Calculated properties

Compound; Space group; System; Method; Remark; Result
zinc-blende GaAs; F-43m; Ga on As's site next to a vacancy of As, net spin 1 μB at charge -2 and 0 μB at charge -3, in a metastable form at charge -2; HSE; "one charge is never the lowest (negative U); the same atoms are lower as another defect; such values missed their lab check"; "energy released on relaxing charge state -2 from the equilibrium geometry of charge state -3 to its own 0.17 eV; dimensionless Huang–Rhys coupling constant S for the defect relaxing in charge state -2 from its charge -3 geometry 12; effective phonon frequency ħΩ for charge state -2 in the -2/-3 configuration coordinate diagram 13 meV; energy released on relaxing charge state -3 from the equilibrium geometry of charge state -2 to its own 0.21 eV; dimensionless Huang–Rhys coupling constant S for the defect relaxing in charge state -3 from its charge -2 geometry 14; effective phonon frequency ħΩ for charge state -3 in the -2/-3 configuration coordinate diagram 14 meV"
A-La₂O₃; -; interstitial O next to Zr substituting for La, charge -1; r²SCAN; -; "Bader atomic charge at a single O site (distance to defect centre: 1.0 Å) -1.31 e; average net Bader charge of 3 oxygen atoms at a distance of 2.4 Å from the defect centre -1.37 e; average net Bader charge of 3 oxygen atoms at a distance of 2.9 Å from the defect centre -1.39 e; average net Bader charge of 3 lanthanum atoms at a distance of 3.2 Å from the defect centre 2.11 e; Bader atomic charge at a single O site (distance to defect centre: 3.2 Å) -1.39 e; Bader atomic charge at a single O site (distance to defect centre: 3.4 Å) -1.33 e"
gaseous Sn(CH2SiMe3)Cl3; -; name: trichloro(trimethylsilylmethyl)tin; binary-encounter-Bethe (BEB) theory on Hartree-Fock orbitals with an ωB97M-V threshold; this method missed its lab check; σ_max (total electron-impact ionization) 25.9 Å²
cubic Y₂O₃; Ia-3, #206; Zr substituting for Y next to Zr substituting for Y, charge -1, spin 1/2, on the Y site with 6 O at a mean 2.28 Å and the Y site with 6 O at a mean 2.28 Å, about C1 symmetry, nucleus: Zr with 6 O at 2.10 to 2.81 Å, part of the defect, 3.49 Å from the atom with the most spin; r²SCAN on HSE06 geometries; not checked against measurements; ⁹¹Zr nuclear quadrupole coupling constant (NQCC) -57.5 MHz
HfHNF* → HfHF* + N* on the Hf/N-terminated HfN(100) surface; -; -; rev-vdW-DF2; this method puts whole depositions too far uphill; energy change of the surface reaction, each species adsorbed on its own 2.55 eV
Ru; P6₃/mmc, #194; random distribution of W on the Ru sublattice, 3.1 per 100 lattice sites; GGA-PBEsol; -; "typical nearest-neighbour W–W separation 3.72 Å; typical separation of W from its nearest Ru neighbour 2.63 Å; typical nearest-neighbour Ru–Ru separation 2.62 Å"
diamond cubic Si; Fd-3m; Bi on Si's site next to interstitial Si, charge 0, spin 1/2, about Cs symmetry, nucleus: Bi with 5 Si at 2.53 to 3.06 Å, part of the defect and with the most spin; PBEsol on HSE06 geometries; the isotropic part lacks core polarization; "²⁰⁹Bi isotropic hyperfine coupling constant A_iso -396 MHz; b for ²⁰⁹Bi (A∥ = a + 2b) 347 MHz"
the reaction AlFI3* → AlFI2* + I* on Al-terminated D023-ZrAl3(110); -; -; harmonic transition-state theory on r²SCAN+rVV10//rev-vdW-DF2; the same calculation in rev-vdW-DF2 missed its lab check on barriers; "log10 of the rate constant of the forward reaction in s⁻¹ at 200 °C 8.1; log10 of the rate constant of the forward reaction in s⁻¹ at 300 °C 8.9; log10 of the rate constant of the forward reaction in s⁻¹ at 400 °C 9.4; lg(k_rev/s⁻¹) at 300 °C, site-normalised, unit coverages -2.4"
tetragonal GeO₂; -; vacancy on the O sublattice next to Ga substituting for Ge, in its lowest form at each charge; HSE; "its two charges lie on unlike sites or axes; not checked against measurements"; "ε(+1/-1) − E_VBM at ΔV/V = -1.5% (hydrostatic) 3.005 eV; ε(+1/-1) − E_VBM at ΔV/V = +1.5% (hydrostatic) 3.003 eV; CTL (+1/-1) referenced to the valence band edge, -2% in-plane biaxial strain on (001) 3.098 eV; CTL (+1/-1) referenced to the valence band edge, +2% in-plane biaxial strain on (001) 2.932 eV; defect level E(+1/-1) − E_v, uniaxially stressed along [100] to -1% strain 3.023 eV; defect level E(+1/-1) − E_v, uniaxially stressed along [100] to +1% strain 2.999 eV"
SiH3SiH2 adsorbed on Si-terminated NbSi2(10-12) precovered with 3.9 N(CH3)2 per nm²; -; 1.53 nm² cell; optB88-vdW//rev-vdW-DF2; "the same calculation in rev-vdW-DF2 missed its lab check on clean surfaces; the surface itself rearranges; the layer rearranges into a higher form than its reference, and a lower one may exist; an adsorbed state may be short-lived"; "reaction energy of formation from gaseous SiH₄ and gaseous H₂ -0.59 eV; ΔE_ads relative to the clean surface (positive = weaker adsorption) 0.45 eV"
diamond (C); -; interstitial F atom, charge -1, no free-carrier scattering, 1e20 defects/cm³; PBEsol (partly with r²SCAN force constants) + T-matrix and Boltzmann transport; "the same calculation in r2SCAN missed its lab check on dopants that give free carriers; from a small supercell, whose images affect the defect strongly; rough, as an atom is too loosely held to be harmonic"; "average phonon-defect scattering rate at 4 THz 2.8 ns⁻¹; average phonon-defect scattering rate at 6 THz 3.1 ns⁻¹; average phonon-defect scattering rate at 8 THz 3.0 ns⁻¹; average phonon-defect scattering rate at 12 THz 15 ns⁻¹; average phonon-defect scattering rate at 16 THz 92 ns⁻¹; average phonon-defect scattering rate at 24 THz 110 ns⁻¹"
product complex of the gas-phase silylation Cu(dmap)2 + SiHCl3 → Cu(SiCl3)(dmap) + Hdmap; -; "doublet; Hdmap: 1-dimethylamino-2-propanol, dmap: 1-dimethylamino-2-propoxide"; ωB97X-D3(BJ); -; "Cu–N separation for the bond that undergoes scission in the reaction 2.16 Å; Mayer bond order (MBO) of the Cu–N bond cleaved during the reaction 0.49; H–Si separation for the bond that undergoes scission in the reaction 3.96 Å; Mayer bond order (MBO) of the H–Si bond cleaved during the reaction 0.00; distance between the Cu and Si atoms that become bonded in the reaction 2.33 Å; Mayer bond order of the new Cu–Si bond made by the reaction 0.89"
amorphous InGaZnO_x (In/Ga/Zn molar ratio 10/1/1); -; "O atom (bonded to 2 In, 1 Ga and 1 Zn; 3.13 Å from the defect) at an O vacancy holding two H (charge +2; as one H on metal and a hydroxyl; the missing O was bonded to 2 Ga and 1 Zn; nearest metals Ga at 1.8 Å, Zn at 1.9 Å, Ga at 2.8 Å, Ga at 3.2 Å and In at 3.5 Å)"; LAK on r²SCAN geometries; "such values missed their lab check; a learned potential made the glass"; ¹⁷O NMR quadrupolar coupling parameter C_Q 3.42 MHz
t-ZrO₂; -; Ag substituting for Zr; HSE; -; silver displacement from the lattice site in the +1 charge state 0.29 Å
the reactant complex of the gas-phase oxidative addition Ru(cod)(CO)2 + CH3OH → RuH(CH3O)(cod)(CO)2; -; "singlet; cod: 1,5-cyclooctadiene"; ωB97M-V//ωB97X-D3(BJ); not checked against measurements; relative enthalpy at 298 K (vs. separated reactants) -43.8 kJ mol⁻¹
clean ZrN(100) surface after uptake of 4.8 F atoms/nm²; -; 0.84 nm² cell; r²SCAN+rVV10; from a provisional projection; "mean F-Zr ICOHP for added F bonded to 1 Zr -6.73 eV; ICOBI-derived mean bond order of F–Zr bonds formed by added F having 1 Zr in the first coordination shell 0.84"
ScAl; Pm-3m, #221; vacancy-mediated Li diffusion, on Al's site, paired with a vacancy of Al; optB86b-vdW on r²SCAN geometries; "the same calculation in r2SCAN missed its lab check; the whole cell distorts, so it may depend on the cell's size; an upper bound"; activation energy of diffusion at a fixed vacancy concentration 2.71 eV
monoclinic HfO2; P21/c; Sn on Hf's site next to Ti on Hf's site, charge -1, spin 1/2, about C1 symmetry, nucleus: Hf with 7 O at 2.05 to 2.25 Å, 3.38 Å from the atom with the most spin; DD-PBE0 on HSE06 geometries; "hardly checked against measurements for such a metal; the isotropic part lacks core polarization"; "¹⁷⁷Hf Fermi contact hyperfine interaction 10.0 MHz; ¹⁷⁷Hf anisotropic hyperfine parameter b (A∥ = a + 2b) -0.24 MHz"
Ge–Si bond cleavage in Ge(SiH₃)₃-SiH₃ (a cluster model of SiGe) by NH₂O⁻ in aqueous solution; -; 3 further explicit waters, etchant at 1 mol/L, direct path with no adduct; PBE0-D3(BJ)/SMD//B3LYP-D4; "this method missed its lab check; the change with temperature is unreliable; rough, as its top isn't a saddle; ωB97M-V's barriers for Ge and SiGe are far above those from measured etch rates"; log₁₀(k_TST/s⁻¹) per bond (80 °C, [etchant] = 1 M) -10.9
amorphous InGaZnO_x (In/Ga/Zn molar ratio 1/3/2); -; "O atom (bonded to 1 In, 1 Ga and 1 Zn; 3.56 Å from the defect) at an O vacancy (charge 0; the missing O was bonded to 2 Ga and 1 Zn; nearest metals Ga at 1.7 Å, Ga at 1.7 Å, Zn at 2.8 Å, Ga at 3.2 Å and Ga at 3.3 Å)"; HSE06 on r²SCAN geometries; "such values missed their lab check; a learned potential made the glass"; ¹⁷O NMR quadrupolar coupling parameter C_Q 4.96 MHz
OH/H-terminated AlN(10-10) (one OH on each surface Al, one H on each surface N); -; "band of the bend of NH bonded to three Al (the lower in wavenumber of 2 such; one mode per cell) at the reacting site after the step O-H* + HfCl4 → O-HfCl3* + HCl, 0.9 nm² cell"; HSE06-D3(BJ); "not checked against measurements; this method's intensities are noisy here, and weak ones by twofold or more; the product may have lower forms"; IR intensity per cell with the field normal to the surface 34 km/mol
reaction Si₂H₆* → 2 SiH₃* on Si-terminated C54-TiSi₂(111) precovered with 1.7 C₆H₆ per nm²; -; 1.82 nm² cell; harmonic transition-state theory on r²SCAN+rVV10//rev-vdW-DF2; "the same calculation in rev-vdW-DF2 missed its lab check on clean surfaces' barriers; an adsorbed state may be short-lived; it may split as it lands; the saddle is mainly another motion than the bond's breaking; further bonds break past the saddle"; "log10 of the rate constant of the forward reaction in s⁻¹ at 200 °C 11.0; log10 of the rate constant of the forward reaction in s⁻¹ at 300 °C 11.2; log10 of the rate constant of the forward reaction in s⁻¹ at 400 °C 11.3"
Si0.5Ge0.5(100)-(2×1), with one H on each dimer atom, then modified (added O: 3.3 per nm²); -; recoil ejection of SiO from the surface, kick along the outward normal to the group SiO as a whole with ligands that it shared with its neighbours, which has 3 Si-Ge and 1 O-Si bonds to the surface and whose Si lies 3.54 Å below the highest atom, 1.22 nm² cell at 0 K; r²SCAN; not checked against measurements; frozen-fragment dissociation energy for loss of neutral SiO 7.76 eV
bare Ti(0001) surface; -; "Si atom (in SiH3; bonded to 3 H, and to 3 Ti of the surface) of the adsorbed product of the step SiH4 → SiH3* + H*, coverage 0.84 per nm²"; r²SCAN+rVV10; the product may have lower forms; "smallest bond length d(Si–H) 1.49 Å; Si-H bond length (max) 1.61 Å; shortest Si–Ti_surf bond distance 2.54 Å; d_max(Si–Ti_surf) 2.60 Å; height h above the top non-H atom of the adsorbate-free slab 2.0 Å"